DFT results

[OFR2] Mo3 Ta1 Ti2 [Cmmm]: formation energy = -0.07 eV/atom